Compound; Case; Theory; Remark; Sublimation entropy at 298 K and 1 bar [J/(mol K)]
sublimation Hf2(C8H14NO2)2(OiPr)6(s) → Hf2(C8H14NO2)2(OiPr)6(g) (C8H14NO2 has SMILES COCCN=C(C)C=C(C)[O-]); molecular crystal, space group P-1, 1 formula unit per primitive cell, hypothetical packing copied from the Zr analogue; rev-vdW-DF2; "this method missed its lab check on differences between like compounds; probably too high, as the crystal has no thermal expansion or disorder"; 330